Calculated properties

According to HSE06 hybrid DFT, AlPt2Ti2Sb (I-42d) has a computed band gap of 1.52 eV.
At the r2SCAN meta-GGA level, LaYPd6 (P4/mmm) shows a lattice constant a of 4.161 Å and a lattice constant c of 8.267 Å.
According to N12, the (010) surface of BaCo2Ga5 (Immm) (6.9 Å film) (remark: doubtful: it includes the strain energy of another functional's geometry) has a surface energy of 1.16 J/m².
According to PBEsol+DMFT, a neutral Hf-on-Cr antisite in Hf2ZrCr2N5 (R-3m) (40-atom cell) has a largest lasting moment of a d shell in the paramagnet of 2.669 μB and a largest instantaneous moment of a d shell of 2.957 μB.
At the MACE-MPA-0 (machine-learned potential) level, neutral In on the Sc site (In(Sc)) in In3Ru2Sc3 (P31m) (24 atoms per supercell, pure elements as reference) shows a formation energy of 1.26 eV.
At the r2SCAN meta-GGA level, a N substitutional on O (N(O)) (site 2 of 2) in VY3O6 (R-3) (sublattice concentration 1/24) shows a lattice constant a of 9.374 Å, a lattice constant c of 10.70 Å, a mean distance from the doped site to its 4 nearest neighbours of 2.229 Å and a change in volume per atom of 0.112 %.
At the HSE06 hybrid DFT level, the (010) surface plane of FeLa3C3 (Cmcm) (10.6 Å slab) shows a computed band gap of 0.00 eV.
According to r²SCAN+D3(BJ)-ATM, neutral O in an interstitial position (O(i)) in copper(III) fluoride (P6322) (supercell of 24 atoms) (remark: doubtful: the cells may be in different spin or electronic states, so their differences needn't come from the stated change) has a net spin moment of the cell of 0.000 μB.
According to r²SCAN+rVV10, TiZrN (C2/m) has a density of states within about 0.2 eV of the Fermi level of 0.764 states/eV per atom.
At the HSE06 hybrid DFT level, a Sr substitutional on La (Sr(La)) (next to 3 Rh) in CoRh3La8 (R-3m) (sublattice concentration 1/16) shows a substitution energy of 0.58 eV.
According to PET-OMat-S (machine-learned potential), a C substitutional on B (C(B)) in W3B2 (P4/mbm) (sublattice concentration 1/12) has a substitution energy of 2.13 eV.
According to DFT-LDA, the (11-20) surface of NiCu3Al3 (R3m) (5.4 Å film) has a computed band gap of 0.00 eV.
According to HSE06 hybrid DFT, the (110) surface plane of PtRhScY (P4mm) (7.0 Å slab) has a work function of 3.63 eV.
According to MS2, SrCaMg4Al4N8 (P1) has an onset of strong absorption (10 per μm) of 3.736 eV, a reflectance at 589 nm of 16.22 %, a refractive index at 589 nm of 2.349, an extinction coefficient at 589 nm of 0.000, a refractive index at 193 nm of 2.179 and an extinction coefficient at 193 nm of 1.180.
At the DFT (PBEsol) level, a Mo substitutional on Al (Mo(Al)) in YAP (yttrium orthoaluminate) (sublattice concentration 1/8) (remark: doubtful: differences from other cells or methods may come from unequal k-meshes, smearings or other settings) shows a largest spin moment on one atom of 1.653 μB.
According to HSE06+D3, TeP2O6Cl2 (P-3) has a mean electron effective mass of 2.09 electron masses.